{"formula": "SiHCl3(ad) → SiCl3(ad) + H(ad) on Ni/Si-terminated NiSi(111) precovered with 7.8 × 10¹⁴ Ni atoms/cm²", "case": "slab cell with a surface area of 1.16 nm²", "xc": "r2SCAN+rVV10//rev-vdW-DF2", "remark": "the same calculation in rev-vdW-DF2 missed its lab check on clean surfaces' barriers; an adsorbed state may be short-lived; it may split as it lands; no saddle, as the path falls straight to the products", "barrier along the proposed path, relative to the adsorbed reactant [eV]": 0.10}
{"formula": "Al1 Os1", "sg": "Pm-3m, No. 221", "case": "Co diffusion via vacancies, substitutional on the Os site, paired with V_Os", "xc": "RPBE on r2SCAN geometries", "remark": "not checked against measurements; an upper bound; activation energies built on it missed their lab check", "migration barrier in all three dimensions [eV]": 2.73, "highest saddle-point energy for solute jumps, relative to the most stable solute–vacancy pair [eV]": 2.64}
{"formula": "A-lanthanum oxide", "case": "complex formed by Al replacing La and F replacing O, charge +1, at a 6-fold site of O, Cs symmetry, local vibrational mode: the 2nd highest of 4", "xc": "r²SCAN", "KE(defect Al)/KE(mode)": 0.43, "fractional contribution to the mode's kinetic energy from the larger contributor of 2 oxygen atoms 1.80 Å from the defect's aluminum": 0.26, "proportion of the vibrational mode's kinetic energy carried by an O neighbour 1.80 Å away from the Al of the defect (lesser share of 2 such neighbours)": 0.24, "angle between the c axis and the displacement of the defect Al atom [°]": 90}
{"formula": "the aqueous cleavage of the Si-O bond of Si(OH)2-O in the ring Si(OH)2O(SiH2O)3 (a cluster model of SiO2) by F⁻ with NH4⁺", "case": "3 further explicit waters, etchant at 1 mol/L, its parts already together, associative path", "xc": "PBE0-D3(BJ)/SMD//B3LYP-D4", "remark": "this method missed its lab check", "ΔG of the reactant complex vs. separated reactants (25 °C) [kJ/mol]": 8.5, "ΔG of TS1 for Si-F bond formation at 25 °C with respect to the separate reactants [kJ/mol]": 41.4, "Gibbs free energy of the intermediate (adduct) relative to the separated reactants at 25 °C [kJ/mol]": 27.0, "relative free energy of TS2 at 25 °C (Si-O cleavage, separated reactants taken as zero) [kJ/mol]": 60.7, "Gibbs free energy of the product complex relative to the separated reactants at 25 °C [kJ/mol]": 21.8}
{"formula": "diamond (carbon)", "case": "complex formed by As at a substitutional site and a C interstitial, charge +2, spin 1/2, about Cs symmetry, nucleus: C with 4 C at 1.52 to 1.55 Å, 2.29 Å from the atom with the most spin, mean of 2 alike", "xc": "r2SCAN on HSE06 geometries", "remark": "in a test radical the isotropic part was over 25% off the all-electron value", "¹³C Fermi contact term a [MHz]": 33.9, "axial component b of the carbon-13 hyperfine tensor (A∥ = a + 2b) [MHz]": 5.20}
{"formula": "gaseous MnCp(CO)(CNMe)", "case": "name: carbonyl(cyclopentadienyl)(methyl isocyanide)manganese", "xc": "ωB97M-V//ωB97X-D3(BJ)", "remark": "a ground state's spin is unsure; spin-contaminated", "ΔE for anion relaxation from the neutral equilibrium structure [eV]": -0.73}
{"formula": "rutile germanium dioxide", "sg": "P42/mnm, No. 136", "case": "Zn replacing Ge, charge -1, spin 1/2, about D2h symmetry, nucleus: Ge with 6 O at 1.84 to 1.93 Å, 2.87 Å from the atom with the most spin, mean of 2 alike", "xc": "HSE", "nuclear quadrupole coupling constant CQ of ⁷³Ge [MHz]": -24.0, "quadrupolar asymmetry parameter ηQ": 0.51, "net spin within the atom's Voronoi cell [electrons]": -0.003, "net s-electron spin within the atom's projector augmented-wave sphere [electrons]": -0.004, "p-projected spin magnetization within the atom's PAW sphere [electrons]": -0.002}
{"formula": "hydroxylated α-Al2O3(0001) surface with 15.3 nm⁻² of bridging OH", "case": "reaction O-WF5* + H2O → O-WF4(OH)* + HF (co-reactant's ligand exchange; following O-H* + WF6 → O-WF5* + HF; the grafted W is bonded to one O of the surface), A_cell = 1.37 nm²", "xc": "transition-state theory on r2SCAN+rVV10", "remark": "this method missed its lab check on barriers", "log10 of the first-order rate constant in s⁻¹ for barrier crossing from the adsorbed state at 300 °C": 3.3, "log10 of the first-order rate constant in s⁻¹ for barrier crossing from the adsorbed state at 400 °C": 4.4}
{"formula": "bare InP(110)", "case": "C atom (bonded to 3 H and Si; one of 2 alike) of intact adsorbed SiMe2(NMe2)2, coverage 0.68 per nm²", "xc": "PBEsol ΔSCF on r2SCAN+rVV10 geometries", "remark": "not checked against measurements", "C 1s binding energy shift relative to C bonded to 3 H and one Si in gas-phase SiMe2(NMe2)2 [eV]": -0.15}
{"formula": "the reaction HCOOH* → COOH* + H* on Ru(0001) precovered with 2.0 CH2CHCHCH2 per nm²", "case": "1.02 nm² cell", "xc": "harmonic transition-state theory on rev-vdW-DF2", "remark": "this method missed its lab check on clean surfaces' barriers", "log10 of the forward rate coefficient in s⁻¹ at 200 °C": 10.7, "log10 of the forward rate coefficient in s⁻¹ at 300 °C": 11.1, "log10 of the forward rate coefficient in s⁻¹ at 400 °C": 11.3, "common logarithm of the rate constant of the back reaction in s⁻¹ per site, at 300 °C and unit coverages": 3.2}
{"formula": "SiO2(101) (α-cristobalite, 4.9 single silanols/nm²)", "case": "band of the O-H stretch of weakly hydrogen-bonded OH bonded to Si (the higher in wavenumber of 2 such; 2 modes per cell) at the reacting site before the step O-H* + Hf(NEt2)4 → O-Hf(NEt2)3* + HNEt2, 1.6 nm² per periodic cell", "xc": "GGA-PBEsol", "remark": "not checked against measurements; rough, from few k-points", "IR band intensity per simulation cell (sum over both field directions parallel to the surface) [km/mol]": 790}
{"formula": "monolayer MoS2, with one top S in 16 missing", "case": "etch step COF2(g) → COF (near the surface, with no covalent bond to it) + F (on 3 Mo) (COF2 breaking its C-F bond), 1.40 nm² cell", "xc": "RPBE//r2SCAN+rVV10", "remark": "not checked against measurements", "initial-state adsorption energy Ead (negative for binding) [eV]": 0.13, "energy change on forming the product from the separated reactants [eV]": 1.57}
{"formula": "the reaction AlF2* → AlF* + F* on Al-terminated Ni2Al3(10-11)", "xc": "harmonic transition-state theory on RPBE//rev-vdW-DF2", "log10 of the forward rate coefficient in s⁻¹ at 200 °C": 8.5, "log10 of the forward rate coefficient in s⁻¹ at 300 °C": 9.2, "log10 of the forward rate coefficient in s⁻¹ at 400 °C": 9.7, "common logarithm of the rate constant of the back reaction in s⁻¹ per site, at 300 °C and unit coverages": 5.7}
{"formula": "gas-phase conversion of Al(C2H5)2Cl to Al(C2H5)Cl2 via protonolysis by HCl with release of C2H6", "xc": "transition-state theory with Eckart tunneling on PBE0-D3(BJ)//ωB97X-D3(BJ)", "remark": "the same calculation in ωB97M-V missed its lab check on rates", "decadic logarithm of the reaction rate constant in cm³ per molecule per second at 100 °C in the high-pressure limit": -12.1, "decadic logarithm of the reaction rate constant in cm³ per molecule per second at 200 °C in the high-pressure limit": -12.3, "decadic logarithm of the reaction rate constant in cm³ per molecule per second at 300 °C in the high-pressure limit": -12.4, "decadic logarithm of the reaction rate constant in cm³ per molecule per second at 400 °C in the high-pressure limit": -12.5}
{"formula": "initially bare monoclinic HfO2(-111), then modified (O replaced by S: 3.1 per nm²)", "case": "recoil ejection of S from the surface, kick along the outward normal to the S atom, which has 2 S-Hf bonds to the surface and is outermost, 1.31 nm² cell at 0 K", "xc": "r2SCAN molecular dynamics", "remark": "not checked against measurements", "estimated outward translational energy of the desorbed S atom after a recoil of 7.964 eV [eV]": 0.24, "estimated outward translational energy of the desorbed S atom after a recoil of 10.3 eV [eV]": 2.77}
{"formula": "amorphous phase of In-Ga-Zn-O with 1:3:2 cation stoichiometry", "case": "H atom (of a hydroxyl; nearest O at 0.971 and 2.59 Å; its O has Zn at 2.04 Å (which has 4 O), Ga at 2.13 Å (6 O), In at 2.47 Å (5 O)) at interstitial H (charge -1; as a hydroxyl; nearest metals Zn at 2.4 Å, Ga at 2.4 Å, In at 2.7 Å, Zn at 2.8 Å and Zn at 2.8 Å)", "xc": "r²SCAN", "remark": "such values missed their lab check, which had only other elements; a learned potential made the glass; metals trap two of the electrons, and in HSE06 such forms are almost never as stable as charge +1", "quadrupolar coupling C_Q(²H) [MHz]": 0.290, "ηQ": 0.04}
{"formula": "dissociation of adsorbed Si3H8 into SiH3SiH2SiH2* and H* on Si-terminated Mo3Si(110) bearing 3.7 N(CH3)2 per nm²", "case": "slab cell with a surface area of 1.35 nm²", "xc": "optB88-vdW//rev-vdW-DF2", "remark": "not checked against measurements; the layer rearranges into a higher form than its reference, and a lower one may exist; an adsorbate has partly split; the search may have missed a lower arrangement of the layer", "ΔE of reaction with adsorbates at infinite separation [eV]": -0.19}
{"formula": "CH2CHCH* → CH2CCH* + H* on Al/Rh-terminated RhAl(110) with 5.9 preadsorbed Al(CH3) per nm²", "case": "slab cell with a surface area of 1.01 nm²", "xc": "RPBE//rev-vdW-DF2", "remark": "not checked against measurements; the layer rearranges into a higher form than its reference, and a lower one may exist; an adsorbed state may be short-lived", "ΔE of reaction with adsorbates at infinite separation [eV]": 0.58}
{"formula": "amorphous Ga-Zn oxide (Ga:Zn = 2:1)", "case": "O vacancy (charge +1; the missing O was bonded to 2 Ga and 1 Zn; nearest metals Ga at 1.9 Å, Zn at 2.2 Å, Ga at 2.7 Å, Ga at 3.1 Å and Ga at 3.3 Å)", "xc": "HSE06 on r2SCAN geometries", "remark": "not checked against measurements; a learned potential made the glass; this form is never the stable one in HSE06", "square root of the second central moment of the full EPR spectrum due to In, Ga and H hyperfine interactions [mT]": 119.9, "rms width of the whole ESR spectrum from In, Ga and H hyperfine coupling with the dominant nucleus omitted [mT]": 1.9, "PR_spin (fraction of cell, ≈170 atoms)": 0.023}
{"formula": "a free-standing (110) film of 10 cation layers cut from rock salt (Fm-3m) AlN", "case": "2×2 cell, with 5 H2O taken up on each face per 46 Å² cell", "xc": "r2SCAN+rVV10", "remark": "not checked against measurements", "mean QTAIM charge of surface O with 4 nearest-neighbour cations [e]": -1.70, "avg. M–OH bond length (surface OH, bound to 2 cations) [Å]": 1.88, "avg. OH Bader charge (at the surface, bound to 2 cations) [e]": -0.87}
{"formula": "gaseous Sn(OMe)3", "case": "name: trimethoxotin", "xc": "binary-encounter-Bethe (BEB) theory on G0W0 levels//ωB97X-D3(BJ)", "remark": "not checked against measurements", "electron impact energy at maximum σ_ion [eV]": 78}
{"formula": "Nb at the Σ11 (113)[1-10] symmetric tilt grain boundary in fcc Rh", "case": "one solute atom per 0.84 nm²", "xc": "r²SCAN", "remark": "this method missed its lab check", "lowest segregation energy, referenced to a substitutional site in bulk Rh (negative values favour segregation) [eV]": -0.05}
{"formula": "diamond cubic Si", "sg": "Fd-3m", "case": "Ge on Si's site next to interstitial F, net spin 1 μB at charge 0 and 0 μB at charge -1, in a metastable form at charge 0", "xc": "HISS", "remark": "one charge is never the lowest (negative U); the pair isn't bound at some charges; such values missed their lab check", "vertical transition energy for radiative electron capture, initial charge state 0 [eV]": 0.88, "vertical hole photoionization energy of the defect in charge state 0 [eV]": 0.54}
{"formula": "wurtzite GaN", "sg": "P63mc", "case": "Be on Ga's site next to a vacancy of Ga, net spin 2 μB at charge +2 and 1 μB at charge +1", "xc": "HISS", "remark": "the same atoms are lower as another defect; such values missed their lab check", "vertical transition energy for radiative electron capture, initial charge state +2 [eV]": 2.24, "Franck-Condon photoionization energy for electron release from charge +1 [eV]": 3.77, "vertical emission energy for radiative hole capture at charge state +1 [eV]": 0.29, "vertical hole photoionization energy of the defect in charge state +2 [eV]": 1.82}